Calculated properties

[DFT-PBEsol] clean (2 × 1) Si(001) surface, band of the Si-H stretch of SiH bonded to C and two Si (one mode per cell) at the reacting site after the step Si2H6(g) → Si2H5* + H* (at the two atoms of one dimer (bare Si and bare C)), 2.4 nm² cell (remark: the product may have lower forms): harmonic normal-mode frequency = 2076 cm^-1
[r²SCAN+rVV10] alpha-cristobalite SiO2 (101) surface carrying 4.9 × 10¹⁴ single silanols/cm², band of the O-H stretch of weakly hydrogen-bonded OH bonded to Hf and Si (one mode per cell) at the reacting site after the step O-HfCl3* + N2H4 → O-HfCl2(NHNH2)* + HCl (earlier: HfCl4 binds at O-H and loses Cl as HCl), 1.6 nm² cell (remark: such values missed their lab check in r2SCAN+rVV10; the product may have lower forms): harmonic normal-mode frequency = 3623 cm^-1, ω_harm (D in place of H) = 2638 cm^-1